PBEsol ΔSCF on r2SCAN+rVV10 geometries run on uncovered (110) face of molybdenum, Br atom (bonded to Ti, and to 2 Mo of the surface; one of 2 alike) of intact adsorbed TiBr4, coverage 0.89 per nm² (remark: not checked against measurements; partly dissociated, with a bond stretched by over 18%; at best metastable, as a reacted form is lower) finished: core-level Br 3d5/2 binding-energy shift (relative to Br bonded to Ti in gaseous TiBr4, after adding the adsorbate-free surface's work function) = -1.55 eV